DFT results

one H2 molecule on free-standing graphene with a 21.8° tilt boundary of pentagons and heptagons was studied in RPBE-D3(0) on r2SCAN+rVV10 geometries (remark: r2SCAN+rVV10 missed its lab check on the few such cases measured), where its adsorption energy at the physisorption minimum (negative for binding) equals -0.061 eV. Within r2SCAN+rVV10, the reaction GaCl(g) → GaCl* (adsorption of a growth species) on GaN(0001)-(2×2)-Ga_ad, clean surface (1.05 nm² slab cell) (remark: not checked against measurements) is found to have a reaction energy for adsorption (negative if exothermic) of -1.98 eV. Within BEEF-vdW on rescaled rev-vdW-DF2 geometries, C/Rh(110) (1.6 carbon atoms per square nanometre, energetically most favourable site) (remark: the same calculation in rev-vdW-DF2 missed its lab check on pure metals) is found to have a reaction energy ΔE for CH4(g) + * → C* + 2 H2(g) (negative if exothermic) of 1.29 eV. Within HSE06-D3//r2SCAN+rVV10, adsorption system of BH3 on hydroxylated ZrO2(-111) (monoclinic phase), 4.5 bridging OH nm^-2 (undissociated, 0.75 molecules/nm²) (remark: not checked against measurements; a bond of the surface opens) is found to have an energy of adsorption from half an isolated B2H6 molecule of -1.24 eV. AlMe3 adsorbed on bare α-Al2O3(0001) (coverage 0.73 per nm², intact) was studied in r2SCAN+rVV10 (remark: not checked against measurements; at best metastable, as a reacted form is lower in r2SCAN+rVV10), where its ΔE_ads relative to ½ Al2(CH3)6(g) equals -3.41 eV. AlCl3 on an initially clean (100) surface of Si0.5Ge0.5 with tilted (buckled) dimers in a p(2×2) arrangement (undissociated, 0.82 molecules/nm²) was studied in ωB97M-V//r2SCAN+rVV10 (remark: the same calculation in r2SCAN+rVV10 missed its lab check; one random arrangement of the alloy), where its energy of adsorption from half an isolated Al2Cl6 molecule equals -1.49 eV. Within rev-vdW-DF2//r2SCAN+rVV10, AlCl3 adsorbed on an α-cristobalite SiO2(101) slab carrying 4.9 NH2 per nm² (undissociated, 0.61 molecules/nm²) (remark: not checked against measurements; the surface is metastable, as it has a lower form) is found to have an energy of adsorption from half an isolated Al2Cl6 molecule of -1.52 eV. AlMe3 adsorbed on hydroxylated hexagonal La2O3(0001), with 10.0 OH per nm² (coverage 0.83 per nm², intact) was studied in HSE06-D3//r2SCAN+rVV10 (remark: not checked against measurements; one of several forms of this termination; the surface is metastable, as it has a lower form; a bond of the surface opens), where its ΔE_ads relative to ½ Al2(CH3)6(g) equals -1.88 eV.